Simulation summary

monoclinic NaBiCl4 (space group C2/m), 2D slab, N = 2 layers | DFT (LDA) | cleavage energy 0.21 J/m²
rhombohedral Bi2Se3 (space group R-3m), 2D slab, layer count 1 | r²SCAN+D3(BJ) | cleavage energy 0.31 J/m²
beta-GaSe (space group P63/mmc), sheet, 2 layers | DFT (LDA) | cleavage energy 0.14 J/m²
MoSSe (space group P-3m1), sheet, 2 layers | PET-MAD-S 1.6+D3(BJ) (machine-learned potential) | cleavage energy 0.46 J/m²